Computed values

[r²SCAN+rVV10] Cd2ZnTe2Se (space group Cmc21): electrons per atom (filled shells, Te 5p) = 5.1, band centre from the valence band top (filled shells, Te 5p) = -1.99 eV, electrons per atom (filled shells, Se 4p) = 5.2, band centre from the valence band top (filled shells, Se 4p) = -2.63 eV
[DFT (r2SCAN)] Sn2Zn3Ir2 (space group P63/mmc, hexagonal): electrons per atom (filled shells, Ir 5d) = 8.4, band centre from the Fermi level (filled shells, Ir 5d) = -2.69 eV, electrons per atom (filled shells, Zn 3d) = 10, band centre from the Fermi level (filled shells, Zn 3d) = -7.45 eV, electrons per atom (filled shells, Sn 5s) = 1.5, band centre from the Fermi level (filled shells, Sn 5s) = -7.78 eV
[DFT (r2SCAN)] ScHfAl (space group P63/mmc): electrons per atom (filled shells, Sc 3d) = 1.9, band centre from the Fermi level (filled shells, Sc 3d) = -1.45 eV, electrons per atom (filled shells, Hf 5d) = 3.0, band centre from the Fermi level (filled shells, Hf 5d) = -1.51 eV, electrons per atom (filled shells, Al 3p) = 2.6, band centre from the Fermi level (filled shells, Al 3p) = -2.06 eV
[DFT (r2SCAN)] Mg3WRh4 (space group I4/mmm): electrons per atom (filled shells, W 5d) = 4.8, band centre from the Fermi level (filled shells, W 5d) = -3.86 eV, electrons per atom (filled shells, Rh 4d) = 8.6, band centre from the Fermi level (filled shells, Rh 4d) = -3.01 eV
[r²SCAN+rVV10] La2SbS (space group R-3m, rhombohedral): electrons per atom (filled shells, La 5d) = 2.0, electrons per atom (filled shells, La 4f) = 0.2, band centre from the Fermi level (filled shells, La 4f) = -2.08 eV, electrons per atom (filled shells, Sb 5s) = 1.5, band centre from the Fermi level (filled shells, Sb 5s) = -9.09 eV, electrons per atom (filled shells, Sb 5p) = 3.7
[DFT (r2SCAN)] Co6FeGe3 (space group P21/m, monoclinic): electrons per atom (filled shells, Fe 3d) = 6.6, band centre from the Fermi level (filled shells, Fe 3d) = -3.68 eV, electrons per atom (filled shells, Co 3d) = 7.9, band centre from the Fermi level (filled shells, Co 3d) = -2.64 eV, electrons per atom (filled shells, Ge 4s) = 1.4, band centre from the Fermi level (filled shells, Ge 4s) = -9.99 eV
[DFT (r2SCAN)] NbLu3O7 (space group P-1, triclinic): electrons per atom (filled shells, Lu 5d) = 1.2, band centre from the valence band top (filled shells, Lu 5d) = -2.87 eV, electrons per atom (filled shells, Lu 4f) = 14, band centre from the valence band top (filled shells, Lu 4f) = -1.92 eV, electrons per atom (filled shells, Nb 4d) = 2.5, band centre from the valence band top (filled shells, Nb 4d) = -4.25 eV
[DFT (r2SCAN)] Bi4Te2O16I2Cl2 (space group Cc, monoclinic): electrons per atom (filled shells, O 2p) = 5.0, band centre from the valence band top (filled shells, O 2p) = -2.49 eV